YTi₂Si₄ in Immm was studied in r2SCAN meta-GGA, where its imaginary dielectric function ε_2 (interband only) at 3 eV equals 13 and its imaginary dielectric function ε_2 (interband only) at 5 eV equals 13.

Within r2SCAN meta-GGA, LaNi₂Ga₂ in P4/nmm is found to have an imaginary dielectric function ε_2 (interband only) at 3 eV of 10 and an imaginary dielectric function ε_2 (interband only) at 5 eV of 7.0.

Sc₄Pd₃Al in P4/mmm was studied in r2SCAN meta-GGA, where its imaginary dielectric function ε_2 (interband only) at 0.5 eV equals 49, its imaginary dielectric function ε_2 (interband only) at 0.75 eV equals 39, its imaginary dielectric function ε_2 (interband only) at 1 eV equals 23, its imaginary dielectric function ε_2 (interband only) at 1.25 eV equals 14, its imaginary dielectric function ε_2 (interband only) at 1.5 eV equals 13 and its imaginary dielectric function ε_2 (interband only) at 2 eV equals 10.

Sc₂ZnC in P6₃/mmc was studied in r2SCAN meta-GGA, where its imaginary dielectric function ε_2 (interband only) at 3 eV equals 7.7 and its imaginary dielectric function ε_2 (interband only) at 5 eV equals 5.0.

Within r2SCAN meta-GGA, La₂Cu₂Ga in Cmmm is found to have an imaginary dielectric function ε_2 (interband only) at 0.5 eV of 83, an imaginary dielectric function ε_2 (interband only) at 0.75 eV of 68, an imaginary dielectric function ε_2 (interband only) at 1 eV of 35, an imaginary dielectric function ε_2 (interband only) at 1.25 eV of 23, an imaginary dielectric function ε_2 (interband only) at 1.5 eV of 20 and an imaginary dielectric function ε_2 (interband only) at 2 eV of 19.

Within r2SCAN+rVV10, Bi5S7 in C2/m is found to have an imaginary dielectric function ε_2 (interband only) at 0.5 eV of 21, an imaginary dielectric function ε_2 (interband only) at 0.75 eV of 14, an imaginary dielectric function ε_2 (interband only) at 1 eV of 8.5, an imaginary dielectric function ε_2 (interband only) at 1.25 eV of 3.4, an imaginary dielectric function ε_2 (interband only) at 1.5 eV of 1.9 and an imaginary dielectric function ε_2 (interband only) at 2 eV of 5.2.

Ca₃YZn₄ in P4/mmm was studied in r2SCAN meta-GGA, where its imaginary dielectric function ε_2 (interband only) at 3 eV equals 7.9 and its imaginary dielectric function ε_2 (interband only) at 5 eV equals 4.4.

Within r2SCAN meta-GGA, HfFe₂P₂ in P3̄m1 is found to have an imaginary dielectric function ε_2 (interband only) at 3 eV of 13 and an imaginary dielectric function ε_2 (interband only) at 5 eV of 9.9.